Computed values

With ωB97X-D3(BJ), we obtain for the product-side complex on the gas-phase ligand-exchange pathway from TaBr5 + Al(C2H5)3 to Ta(C2H5)Br4 + Al(C2H5)2Br (spin singlet) a molar entropy at 298 K and 1 bar referenced to the isolated reactants of -193.7 J/(mol K), a length of the additional Br-Al bond between the two reactants of 2.45 Å, a MBO(Br–Al) for the additional bond between reactants 1 and 2 of 0.59 and a total Hirshfeld charge of the reactant 1 fragment of 0.09 e.